Calculated properties

Q: What does HSE06 on r2SCAN+rVV10 geometries give for tetragonal (P42/nmc) Hf0.5Zr0.5O2:Sr with Sr at a cation-site fraction of 3.12% and compensating V_O at an O-site fraction of 1.56% (clamped to the polar phase's (001) plane at +1% biaxial strain, in its own lowest orientation, one quasi-random Zr16Hf15SrO63 cell) (remark: the same calculation in r2SCAN+rVV10 missed its lab check; the tetragonal cell is distorted, and is tetragonal only on average)?
A: The ΔE relative to the polar Pca2_1 film is 25.5 meV per formula unit.

Q: What does HSE06 on r2SCAN+rVV10 geometries give for Sn-alloyed polar Pca2₁ ZrO2 with Sn on 6.25% of cation sites (clamped to the polar phase's (111) plane at 0% biaxial strain, in its own lowest orientation, one quasi-random Zr30Sn2O64 cell) (remark: not checked against measurements)?
A: The ΔE relative to the polar Pca2_1 film is 0.0 meV per formula unit.